| crystal | symmetry | theory | remark | result |
|---|---|---|---|---|
| β-Al₁.₂₅In₀.₂₅Ga₀.₅O₃/β-AlGa₀.₇₅In₀.₂₅O₃ heterostructure, strained to β-Al₀.₇₅Ga₁.₂₅O₃ (001) | - | a dielectric-dependent hybrid+SOC | this method failed a lab check: barrier for holes | hole barrier from the first layer into the second -0.0770 eV |
| Sn(110) deposited on HfSe₃(001) | - | r2SCAN+rVV10 with HSE06 band edges | this method failed a lab check: a barrier's change between two metals on one substrate | electron barrier 0.257 eV; hole barrier 0.570 eV |
| Ba₂NF(101̄4)/SnO₂(100) interface | - | r2SCAN+rVV10 with HSE06 band edges | - | valence offset (film less substrate) 3.21 eV; conduction offset (film less substrate) 2.20 eV |
| YAl2Si2 | P-3m1 | r²SCAN | - | shear modulus 46 GPa; Young's modulus 117 GPa |
| Fm-3m LuS(100) on I4/mcm Fe2B(211) | - | r2SCAN+rVV10 | - | work of separation 2.47 J/m²; shortest distance across 2.40 Å; contact potential -2.26 eV |
| Cmce Ga(100) on Fm-3m PtSn2(111) | - | r2SCAN+rVV10 | - | work of separation 1.11 J/m²; shortest distance across 2.73 Å; contact potential 0.220 eV |
| Ru(0001)/InS(010) junction | - | r2SCAN+rVV10 | this method failed a lab check: work of separation | work of separation 2.71 J/m² |
| Nb₃Se₄(101̄0)/Ba₂OTe(001) junction | - | r2SCAN+rVV10 | this method failed a lab check: work of separation | work of separation 0.881 J/m² |
| KMgF₃(100)/Y₂Si₂O₇(110) interface | - | r2SCAN+rVV10 with HSE06 band edges | - | valence offset (film less substrate) -2.21 eV; conduction offset (film less substrate) 0.972 eV |
| Nb₄N₅(001)/V₃Si(100) junction | - | r2SCAN+rVV10 | - | work of separation 3.66 J/m²; shortest distance across 1.98 Å; contact potential -0.716 eV |
| YN(100)/t-ZrO₂(001) junction, coincidence cell 3 | - | r2SCAN+rVV10 | - | work of separation 1.38 J/m²; shortest distance across 2.07 Å; interface dipole -1.86 eV |
| SrIn₂P₂(0001)/BaMg₂Sb₂(0001) junction | - | r2SCAN+rVV10 | - | work of separation 0.995 J/m²; shortest distance across 2.84 Å; interface dipole 0.802 eV |
| Pca21 Bi2MoO6(100) on P63mc ZnO(10-10) | - | r2SCAN+rVV10 with HSE06 band edges | - | valence offset (film less substrate) -0.135 eV; conduction offset (film less substrate) 0.389 eV |
| tetragonal PbTiO₃(210)/AlSb(110) interface | - | r2SCAN+rVV10 with HSE06 band edges | - | valence offset (film less substrate) -2.21 eV; conduction offset (film less substrate) -0.904 eV |
| Y₂MoO₆(100)/SrTe(100) junction | - | r2SCAN+rVV10 | - | work of separation 0.913 J/m²; shortest distance across 2.45 Å; interface dipole 0.0795 eV |
| LaMg(100)/BaSb₂O₆(101̄1) junction | - | r2SCAN+rVV10 | - | shortest distance across 1.96 Å; interface dipole -1.73 eV |